compound; functional; remark; reaction energy with each species adsorbed separately [eV]
CH₂CH_ads → C₂H₂_ads + H_ads on silicon-terminated CoSi₂(111); optB88-vdW//rev-vdW-DF2; not checked against measurements; -0.06